With DFT-HSE06, we obtain for ZrIr₅P [P4/mmm] a density of states within about 0.4 eV of the Fermi level of 0.358 states/eV per atom.
Calculations on an As_S center (site 1 of 3) in K₂Sn₂S₅ [C2/c] (site fraction 1/20) with DFT-r2SCAN yield a lattice constant a of 11.19 Å, a lattice constant b of 7.882 Å, a lattice constant c of 11.67 Å, a mean distance from the doped site to its 2 nearest neighbours of 2.645 Å and a change in volume per atom of 1.029 %.